DFT results

crystal, space group, case, theory, mean atomic volume [Å3/atom]
BiCu2SbS2Cl4, "Amm2, No. 38", -, PBEsol, 20.9
CH3N3O2Se, P-1, at 2 GPa, LDA, 10.0
SnTi4SiC2, "P-6m2, No. 187", -0.5% uniaxial strain along [11-20], r2SCAN+D3(BJ)-ATM, 13.7
RuPdAs, F-43m, -, r2SCAN, 15.8